(21-30)-oriented hexagonal LaPO4 surface, terminated by O (out of La2P2O2), with LaPO3 (out of LaPO6), O, LaPO2 (out of La2P2O2), O, LaPO5 (out of LaPO6) and O beneath, from the bulk band edges by HSE06 -> E_vac − E_CBM 1.37 eV
Y2O2Te (I4/mmm), Zr on the Y site by HSE06 (remark: further charges may be stable) -> E(+/0) - E_VBM 1.58 eV, donor ionization energy (+/0) 0.07 eV